First-principles data

Q: What does r2SCAN give for a-Ta$_{0.6}$Ba$_{0.4}$O$_{1.9}$/GaN (remark: a learned potential made the glass)?
A: The insulator density is 6.289 g/cm³ and the ε$_{inf}$ (insulator) is 3.356.

Q: What does r2SCAN give for a-In$_{0.6}$Zn$_{0.4}$O$_{1.3}$/GaN (remark: a learned potential made the glass)?
A: The insulator density is 6.324 g/cm³ and the ε$_{inf}$ (insulator) is 4.652.

Q: What does r2SCAN give for a-Si$_2$Ta$_2$O$_9$/1L MoTe$_2$ (remark: a learned potential made the glass; this method failed its lab check)?
A: The insulator density is 4.570 g/cm³ and the ε$_{inf}$ (insulator) is 2.940.

Task: estimate the r2SCAN result for a-Ho$_{0.8}$Mg$_{0.2}$O$_{1.4}$/InGaP$_2$ (remark: a learned potential made the glass; this method failed its lab check).
Answer: insulator density 7.789 g/cm³ and ε$_{inf}$ (insulator) 3.687

Q: What does r2SCAN give for a-Y$_{0.7}$Zr$_{0.3}$O$_{1.65}$/GaN (remark: a learned potential made the glass)?
A: The insulator density is 5.085 g/cm³ and the ε$_{inf}$ (insulator) is 3.978.

Q: What does r2SCAN give for a-Mg$_{0.8}$Al$_{0.2}$O$_{1.1}$/SiGe$_3$ (remark: a learned potential made the glass; this method failed its lab check)?
A: The insulator density is 2.866 g/cm³ and the ε$_{inf}$ (insulator) is 2.799.

Q: What does r2SCAN give for a-B$_{0.5}$Ga$_{0.5}$O$_{1.09}$N$_{0.27}$/4H-SiC (remark: a learned potential made the glass)?
A: The insulator density is 3.406 g/cm³ and the ε$_{inf}$ (insulator) is 2.925.

Task: estimate the r2SCAN result for amorphous Ca0.7Ti0.3O1.3 on GaN (remark: a learned potential made the glass).
Answer: insulator density 2.916 g/cm³ and ε$_{inf}$ (insulator) 3.285

Q: What does r2SCAN give for amorphous Si0.7Y0.3O1.85 on 4H-SiC (remark: a learned potential made the glass)?
A: The insulator density is 3.134 g/cm³ and the ε$_{inf}$ (insulator) is 2.604.

Q: What does r2SCAN give for amorphous SiTiO4 on monolayer WS2 (remark: a learned potential made the glass; this method failed its lab check)?
A: The insulator density is 2.429 g/cm³ and the ε$_{inf}$ (insulator) is 2.849.

Q: What does r2SCAN give for a-Sr$_{0.7}$La$_{0.3}$O$_{0.7}$N$_{0.3}$/1L WS$_2$ (remark: a learned potential made the glass; this method failed its lab check)?
A: The insulator density is 4.648 g/cm³ and the ε$_{inf}$ (insulator) is 4.417.

Task: estimate the r2SCAN result for a-P$_{0.6}$Zr$_{0.4}$O$_{2.3}$/1L WS$_2$ (remark: a learned potential made the glass; this method failed its lab check).
Answer: insulator density 3.006 g/cm³ and ε$_{inf}$ (insulator) 2.720